First-principles data

Si₃H₈ adsorbate on the Si termination of TiSi₂(111) (C54 structure) with an existing fluorine adlayer of 15.4 atoms nm⁻², lateral cell area: 1.36 nm²
functional: rev-vdW-DF2
remark: the surface itself rearranges; the layer rearranges into a lower form than its reference; an adsorbed state may be short-lived; it may split as it lands; the layer has a lower arrangement that the search missed; may include a further rebuilding of the surface
length of the longest Si-H bond within the adsorbed species: 1.50 Å
length of the Si–Si bond in the adsorbed state: 2.35 Å

Al(CH₃)₂* dissociation into Al(CH₃)* and CH₃* on the Al/Ru-terminated RuAl(110) surface
functional: r²SCAN+rVV10//rev-vdW-DF2
remark: the same calculation in rev-vdW-DF2 missed its lab check; no saddle, as the path falls straight to the products; the slab's lower magnetic state isn't used
energy of the highest point on the proposed path relative to the adsorbed reactant: 0.00 eV

bare Cu(100) surface, surface Cu atom (bonded to 8 Cu, and to Si of the adsorbate; level with the adsorbate-free surface's top heavy atom; one of 2 alike) beside the adsorbed product of the step SiH2Cl2 → SiH2Cl* + Cl*, adsorbed at an areal density of 0.99/nm²
functional: r²SCAN ΔSCF on r²SCAN+rVV10 geometries
remark: its lab check passed, but had no case like this; the product may have lower forms
EB(Cu 2p3/2) (EF = 0, calibrated to one experimental line): 932.85 eV
Cu 2p3/2 relative binding energy (substrate line set to zero): 0.04 eV
initial-state contribution to the substrate-referenced copper 2p3/2 binding-energy shift: -0.07 eV
final-state (screening) contribution to the Cu 2p3/2 binding energy shift from the substrate line: 0.11 eV

layered hexagonal (held flat) AlN with Zn on 16.7% of the cation sites and Ti on 16.7% of the cation sites, clamped to the wurtzite phase's (0001) plane at -3% biaxial strain, one quasi-random Al32Zn8Ti8N48 cell
functional: r²SCAN+rVV10
remark: not checked against measurements
a-axis lattice parameter: 3.069 Å
lattice parameter c: 4.758 Å

m-HfO₂, nitrogen–copper complex (N_O–Cuᵢ), charge -1, spin 1/2, on the O site with 4 Hf at a mean 2.20 Å, about C1 symmetry, nucleus: Cu with 3 O at 1.97 to 2.24 Å, 1 N at 2.11 Å and 6 Hf at 2.63 to 2.82 Å, part of the defect and with the most spin
functional: HSE06 hybrid DFT
remark: transition-metal guests' couplings missed their lab check; this charge is never the stable one
⁶³Cu HFC principal component of least magnitude: 1598 MHz
⁶³Cu principal hyperfine coupling constant (intermediate in magnitude): 1646 MHz
largest-magnitude principal ⁶³Cu HFCC: 1764 MHz
core-polarization contribution to the isotropic hyperfine coupling constant of ⁶³Cu: 6.95 MHz

BN (F4̄3m), silicon–vacancy complex (Si_B–v_N), charge +1, spin 1/2, about Cs symmetry, nucleus: N with 4 B at 1.52 to 1.56 Å, 1.52 Å from the atom with the most spin, mean of 2 alike
functional: r²SCAN on HSE06 geometries
¹⁴N quadrupole coupling constant e²qQ/h: 0.18 MHz
spin density integrated over the atom's Voronoi cell: 0.038 electrons

α-cristobalite SiO₂(101) with 4.9 Q3 silanols (single Si-OH) per nm², reaction O-Cu(hfac)* + H2O → O-Cu(OH)* + Hhfac (co-reactant's ligand exchange; following O-H* + Cu(hfac)2 → O-Cu(hfac)* + Hhfac; the grafted Cu is bonded to one O of the surface), lateral cell area of 1.63 nm²
functional: RPBE//r²SCAN+rVV10
remark: r2SCAN+rVV10 missed its lab check on barriers; a higher saddle may lie on the way
activation barrier from the adsorbed state: 1.32 eV
TS energy vs. separated reactants: 0.90 eV
Ea,rev (from adsorbed products): 0.06 eV
overall barrier height, largest energy difference between any state and a later, higher one, counting desorption: 1.32 eV

H abstraction from adsorbed BH₂OC(CH₃)(CHC(CH₃)(O)), giving BHOC(CH₃)(CHC(CH₃)(O))* + H*, on Ir(100)
functional: RPBE//rev-vdW-DF2
remark: no saddle was found on the path
barrier along the proposed path, relative to the gas-phase reactant: -0.35 eV